B3LYP-D4/C-PCM with no outer waters gives [Cr(C₂HO₄)(H₂O)₄]²⁺ in aqueous solution (octahedral, quartet, ligand bound by 2 carboxyl O, protonated at carboxyl O; ligand, in any protonation state: oxalate) a shortest bond length from Cr to the ligand's carboxyl O of 1.948 Å, a longest bond length from Cr to the ligand's carboxyl O of 2.013 Å, a shortest bond length from Cr to water of 1.996 Å and a longest bond length from Cr to water of 2.008 Å.